Simulation summary

| Formula | Space group | Case | Theory | Remark | Formation enthalpy [eV] |
|---|---|---|---|---|---|
| SrIr₂Si₂ | I4/mmm, no. 139 | Nᵢ× center, 25-atom cell, from the pure elements | hybrid DFT (HSE06) | doubtful: it includes the strain energy of another functional's geometry | -1.47 |
| Co2PtTe4 | Fd-3m | neutral Pt vacancy, 28-atom cell, from the pure elements | hybrid DFT (HSE06) | doubtful: it includes the strain energy of another functional's geometry | 0.74 |
| MnCr2TeO8 | Cmmm | neutral O vacancy (next to 2 Cr and 1 Te), 24-atom cell, from the pure elements | DFT (PBEsol) | not the ground state | 3.14 |
| ordered In₀.₈₇₅Al₀.₁₂₅P₀.₅As₀.₅ | Cmm2, no. 35 | V_As× center (next to 4 In), 32-atom cell, from the pure elements | PET-OMAD-S+D3(BJ) (machine-learned potential) | - | 2.21 |
| LaIrZn | Pnma | neutral Zn vacancy, 24-atom cell, from the pure elements | SevenNet-l3i5 (machine-learned potential) | - | 1.26 |
| Ta₄FeCo | I422, no. 97 | V_Co× center, 24-atom cell, from the pure elements | DFT (PBEsol) | - | 2.83 |
| RuPtNiAl₃ | P4mm, no. 99 | Ni_Pt× center, 24-atom cell, from the pure elements | DFT (PBEsol) | - | 0.75 |
| Ag₂Cu | P3̄m1, no. 164 | V_Cu× center (12-fold site), 36-atom cell, Cu-rich | DFT (PBEsol) | - | 1.00 |
| SrRuTeO₆ | P312, no. 149 | Teᵢ× center, 27-atom cell, from the pure elements | DFT (PBEsol) | doubtful | 3.43 |
| Ru7IrSi8 | Fmmm | neutral Ir-on-Si antisite (next to 8 Ru), 32-atom cell, from the pure elements | mBEEF | doubtful: it includes the strain energy of another functional's geometry | 2.80 |
| Nb₁₄WZn | P4/mmm, no. 123 | W_Nb× center (site 1 of 5), 32-atom cell, from the pure elements | DFT (PBEsol) | - | -0.03 |
| Mn₄SnSb₃ | P6̄m2, no. 187 | V_Sb× center (site 1 of 2), 32-atom cell, from the pure elements | DFT (PBEsol) | - | 3.14 |
| MnFeB2 | Amm2 | neutral Mn-on-Fe antisite, 24-atom cell, from the pure elements | DFT (r2SCAN) | - | -0.36 |
| Y₂FeZnC | P4/mmm, no. 123 | V_C× center, 30-atom cell, from the pure elements | DFT (r2SCAN) | doubtful: the cells may be in different spin or electronic states, so their differences needn't come from the stated change | 0.36 |
| Sr₂Sb₂O₂S₃ | C2/m, no. 12 | Sbᵢ× center, 27-atom cell, from the pure elements | r²SCAN+rVV10 | - | 3.45 |
| SrPdAuGa₂ | Cmme, no. 67 | Pd_Ga× center (4-fold site), 30-atom cell, from the pure elements | OFR2 | doubtful: it includes the strain energy of another functional's geometry | 0.17 |